DFT results

We ran HSE on a defect pair of a vacant nitrogen site and silicon-site titanium (VN–TiSi) in β-silicon nitride (N site, CN = 3 (Si), d_avg = 1.73 Å, M = 0 μB (q = +3), 1 μB (q = +2), metastable at q = +3) (remark: one charge is never the lowest (negative U); such values missed their lab check) and found that its PL FWHM (0 K, electron capture, initial charge +3) is 0.44 eV.

We ran r²SCAN on nitrogen-site carbon (CN) in disilicon dinitride oxide (Si2N2O) (space group No. 36) (N↑ − N↓ equivalent to 1 μB at q = 0 and 0 μB at q = -1) (remark: such values missed their lab check) and found that its PL FWHM (0 K, electron capture, initial charge 0) is 0.65 eV and its FWHM at 0 K of the luminescence from hole capture by a centre of charge -1 is 0.63 eV.

We ran HISS on interstitial zirconium (Zr_i) in monoclinic zirconia (M_tot = 0 μ_B at q = 0, M_tot = 1 μ_B at q = -1, metastable state at q = 0) (remark: a lower electronic state was found; one vibration describes it poorly; the host also self-traps holes; such values missed their lab check) and found that its FWHM at 0 K of the luminescence from hole capture by a centre of charge -1 is 0.38 eV.

When a defect pair of a vacant silicon site and silicon-site phosphorus (VSi–PSi) in 4H-silicon carbide (space group No. 186) (h and k Si sites, moment 3 μB for q = 0 and 2 μB for q = -1, metastable structure for q = -1) is calculated with HISS (remark: the spin is unsure; such values missed their lab check), the PL FWHM (0 K, electron capture, initial charge 0) is 0.31 eV and the FWHM at 0 K of the luminescence from hole capture by a centre of charge -1 is 0.41 eV.

We ran HISS on a defect pair of a vacant gallium site and gallium-site zinc (VGa–ZnGa) in gallium nitride (GaN) (M_tot = 0 μ_B at q = 0, M_tot = 1 μ_B at q = -1, metastable state at q = -1) (remark: the same atoms are lower as another defect; such values missed their lab check) and found that its FWHM at 0 K of the luminescence from hole capture by a centre of charge -1 is 0.53 eV.